Calculated properties

Compound & Space group & Case & Functional & Remark & Result \\
\hline
(3 NH$_2$ + NH$_3$)/AlN(0001) with one adsorbate atop every surface Al & - & band of the Al-N stretch of NH3 bonded to Al (mixed with the motion of the slab's own bonds; wag of NH2 bonded to Al; 5 modes per cell), computational cell 1.0 nm² in area & GGA-PBEsol & not checked against measurements; the slab has an unscreened polarization field; rough, from few k-points & in-plane infrared intensity I$_x$ + I$_y$ per cell 550 km/mol \\
TaN (tantalum(III) nitride) & P-62m, hexagonal & (0001) slab, ε-phase structure, 17.5 Å slab, relaxed in the 1×1 cell, a cut that shares one atomic plane's atoms between the two sides, with N outermost on one side and Ta and N on the other, on the side cut with N outermost, for the outermost N atom & r²SCAN & r2SCAN probably overstates the clean faces' magnetism & outward relaxation relative to the bulk-terminated position -0.20 Å; lateral displacement relative to the bulk-terminated position 0.69 Å; partial charge from Bader analysis -1.32 e; minimum N-Ta distance 1.911 Å; on-site magnetic moment m 0.02 μ_B \\
an As vacancy near the interface of Al2O3 on Ga-terminated GaAs(001) & - & 1.7 Å into the GaAs from interface 1, the upper cation-terminated (001) face of GaAs against Al2O3 & r²SCAN & one site in one model; the defect moves or rebonds away from this site; includes a wider rearrangement of the stack; the same calculation in HSE06 missed its lab check & ε(-1/-3) − E$_{VBM}$, GaAs 0.77 eV \\
4H-SiC & P63mc & Cl on C's site next to Ga on Si's site, 4H polytype, charge +1, spin 1/2, on the hexagonal site of C and the hexagonal site of Si, about Cs symmetry, nucleus: Si with 3 C at 1.83 Å, 1 Cl at 2.47 Å and 3 Si at 2.62 to 2.63 Å, with the most spin & DD-PBE0 on HSE06 geometries & - & local spin population from Voronoi analysis 0.299 electrons \\
Mo$_5$Si$_3$ (pentamolybdenum trisilicide) & I4/mcm, tetragonal & W$_5$Si$_3$-type, (110)[001] shear, other stress components relaxed & r²SCAN & this method missed its lab check & ideal shear strength τ$_{max}$ (first peak of true stress vs. strain) 17.6 GPa; ratio of ideal shear strength to shear modulus 0.154 \\
O vacancy holding one H in amorphous Sn-Zn oxide (Sn:Zn = 1:2) & - & average over sites & DD-PBE0 + transition-state theory with r2SCAN prefactors & a learned potential made the glass; not checked against measurements & log10 hopping rate [s⁻¹], easiest (lowest-E$_a$) H hop among metals, charge +1, 100 °C -10.7; log10 hopping rate [s⁻¹], easiest (lowest-E$_a$) H hop among metals, charge +1, 250 °C -3.8; log10 hopping rate [s⁻¹], easiest (lowest-E$_a$) H hop among metals, charge +1, 400 °C 0.1 \\
ordered AlSb$_{0.5}$As$_{0.5}$ & P-4m2, tetragonal & palladium substituting for aluminum (Pd$_\text{Al}$), chemically ordered alloy & G₀W₀@r2SCAN + r2SCAN+rVV10 relaxation energies & spin-orbit coupling matters here, and is left out; less sure for a partly filled d or f shell; not converged with the cell's size; not checked against measurements & (+1/0) CTL above the VBM 0.39 eV; acceptor ionization energy (0/-1) 0.94 eV \\
the transition state for diffusion of N into the stepped Rh(211) surface & - & the most weakly bound atom of an adsorbed layer of 5.6 N atoms/nm² (4 per cell), with the others left on the surface, between its most stable site on the surface and that up to 2.15 Å deep & rev-vdW-DF2 & - & vertical offset of N above the highest atoms of the clean substrate -0.03 Å; shortest N–Rh distance 1.82 Å; r(N···N) to the closest other N in the layer 3.01 Å; N Bader charge -0.73 e \\
corundum (aluminum(III) oxide) & - & zinc substituting for aluminum complexed with a vacant aluminum site (Zn$_\text{Al}$–Va$_\text{Al}$), charge -1, spin 3/2, about C1 symmetry, nucleus: O with 2 Al at 1.85 to 1.91 Å and 1 Zn at 2.14 Å, 3.12 Å from the atom with the most spin & PBEsol on HSE06 geometries & the ground state is unsure & ¹⁷O hyperfine coupling (A$_{xx}$ + A$_{yy}$ + A$_{zz}$)/3 -9.76 MHz; ¹⁷O anisotropic hfi parameter (A∥ − a)/2 -24.4 MHz; nuclear quadrupole coupling constant of ¹⁷O -8.42 MHz; local spin population from Voronoi analysis 0.632 electrons \\
In-Ga-Zn oxide (amorphous, 1:4:1 metal atomic ratio) & - & O atom (bonded to 3 Ga; 2.83 Å from the defect) at an O vacancy holding one H (charge +1; as H on metal; the missing O was bonded to 2 Ga and 1 Zn; nearest metals Zn at 1.6 Å, Ga at 1.7 Å, Ga at 3.1 Å, Ga at 3.1 Å and Ga at 3.3 Å) & HSE06 on r2SCAN geometries & such values missed their lab check; a learned potential made the glass & ¹⁷O quadrupolar coupling constant C_Q 6.74 MHz \\
Al$_2$O$_3$ layer on the (0001) surface of GaN & - & Ga atom (bonded to 4 N at 1.90 to 1.96 Å; 4.0 Å from the defect's centre; 3.5 Å into the GaN from the interface at the Ga face (0001) of GaN) at interstitial H (charge -1; 0.1 Å into the amorphous Al2O3 from the interface at the Ga face (0001) of GaN) in a stack & HSE06 ΔSCF & atoms' shifts narrowly missed their lab check; one small model of the interface; the glass has partly ordered & Ga 2p core-level shift (CLS) from the mean binding energy inside the GaN in the absence of the defect -0.54 eV \\
In-Ga-Zn oxide (amorphous, 3:1:1 metal atomic ratio) & - & O atom (bonded to 3 In; 2.66 Å from the defect) at interstitial H (charge -1; as H on metal; nearest metals In at 1.9 Å, In at 2.2 Å, Ga at 2.8 Å, Zn at 2.9 Å and In at 2.9 Å) & r²SCAN & such values missed their lab check; a learned potential made the glass; usually not the lowest form at this charge & ¹⁷O quadrupolar coupling constant C_Q 4.75 MHz; asymmetry parameter of the nuclear quadrupole interaction 0.36 \\
rock salt magnesium monoxide & - & sodium substituting for magnesium complexed with sodium substituting for magnesium (Na$_\text{Mg}$–Na$_\text{Mg}$), charge -1, spin 1/2, about C2v symmetry, nucleus: O with 6 Mg at 2.11 to 2.19 Å, 2.64 Å from the atom with the most spin & HSE & HSE06, which gave the structure, may spread the hole too far & ¹⁷O HFC principal value A$_{ii}$ (lowest in magnitude) 10.1 MHz; ¹⁷O HFC principal value A$_{ii}$ (second largest in magnitude) 10.2 MHz; ¹⁷O principal hyperfine coupling constant (largest in magnitude) -87.7 MHz; core-polarisation term of the isotropic ¹⁷O HFCC 27.7 MHz \\
PbF$_2$ (β polymorph), (111) surface & - & reaction Pb* + F* + HI(g) → PbI* + HF(g) at a top Pb atom (originally bonded to 7 F), periodic surface cell, 1.35 nm² in area & ωB97M-V//r2SCAN+rVV10 & not checked against measurements; may include a rearrangement of the surface & energy of reaction for ligand uptake -0.72 eV \\
baddeleyite (zirconium(IV) oxide) & - & silicon substituting for zirconium complexed with silicon substituting for zirconium (Si$_\text{Zr}$–Si$_\text{Zr}$), charge +1, C1 symmetry, local vibrational mode: the highest of 3, mainly a stretch of O-Si & RPBE at r2SCAN's lattice & its lab check passed, but had no case like this & harmonic frequency calculated in the 72-atom host supercell with one k-point 894 cm-1 \\
the reaction SiHF* → SiH* + F* on Ir(100) & - & - & harmonic transition-state theory on r2SCAN+rVV10//rev-vdW-DF2 & the same calculation in rev-vdW-DF2 missed its lab check on barriers & log10(k$_1$/s⁻¹), forward step, T = 200 °C -1.8; log10(k$_1$/s⁻¹), forward step, T = 300 °C 0.7; log10(k$_1$/s⁻¹), forward step, T = 400 °C 2.4; log10 of the reverse reaction rate per site in s⁻¹ at unit coverages and 300 °C 1.0 \\